DFT-PBEsol run on Co5CuTi6 (space group Cmmm, orthorhombic) finished: net magnetic moment μ = 0.24 Bohr magnetons per atom
HSEsol run on Cu5Co6Ga (space group Cmmm, orthorhombic) (remark: doubtful: it relaxed to a cell whose proportions differ from the given one's by over 8%) finished: net magnetic moment μ = 1.00 Bohr magnetons per atom
DFT-PBEsol run on UCu2 (space group Cmcm, orthorhombic) finished: net magnetic moment μ = 0.81 Bohr magnetons per atom
MS0 run on CoAgRu6 (space group P2/m, monoclinic) finished: net magnetic moment μ = 0.25 Bohr magnetons per atom
BEEF-vdW run on U2Fe3Sn (space group P6_3/mmc, hexagonal) (remark: doubtful) finished: net magnetic moment μ = 0.23 Bohr magnetons per atom
OFR2 run on Cr2PdTe6 (space group P-31m), -0.5% uniaxial strain along [11-20] finished: net magnetic moment μ = 0.58 Bohr magnetons per atom
DFT-r2SCAN run on Fe2NiSn (space group P4/mmm, tetragonal), using the Ir2NiSn cell parameters finished: net magnetic moment μ = 1.54 Bohr magnetons per atom
DFT-r2SCAN run on Mn2GeIn (space group P4/mmm, tetragonal) finished: net magnetic moment μ = 1.36 Bohr magnetons per atom
HISS run on Ba2MnTeO6 (space group P4/mmm, tetragonal), 67% unlike-species pairs, P4/mmm ordering finished: net magnetic moment μ = 0.49 Bohr magnetons per atom
DFT-r2SCAN run on ScVB2O6 (space group R-3, rhombohedral) finished: net magnetic moment μ = 0.20 Bohr magnetons per atom
DFT-PBEsol run on YCoC (space group P4_2/mmc, tetragonal) finished: net magnetic moment μ = 0.10 Bohr magnetons per atom
PBEsol+SOC run on CoPtCuAl3 (space group Pmm2, orthorhombic) finished: net magnetic moment μ = 0.23 Bohr magnetons per atom
DFT-PBEsol run on UAu2Sn (space group R-3m, rhombohedral), uniaxially strained by +1.5% along [1-100] finished: net magnetic moment μ = 0.00 Bohr magnetons per atom
DFT-r2SCAN run on Pb2MnGa2O6 (space group R-3m, rhombohedral), external pressure of 5 GPa finished: net magnetic moment μ = 0.42 Bohr magnetons per atom
DFT-PBEsol run on W2Ru7Co (space group P3m1, trigonal) finished: net magnetic moment μ = 0.04 Bohr magnetons per atom
WC run on NiCr2S4 (space group C2/m) finished: net magnetic moment μ = 0.62 Bohr magnetons per atom